compound  case  functional  remark  ²⁹Si isotropic hyperfine coupling constant [MHz]  ²⁹Si anisotropic HFCC A_aniso (A∥ = A_iso + 2A_aniso) [MHz]
Si  Au on a lattice site (Au_Si), charge 0, spin 1/2, about C1 symmetry, nucleus: Si with 3 Si at 2.33 to 2.38 Å and 1 Au at 2.44 Å, 3.97 Å from the atom with the most spin  hybrid DFT (HSE06)  not the lowest state that a search found; the ground state is unsure; the isotropic part lacks core polarization  -75.2  -21.7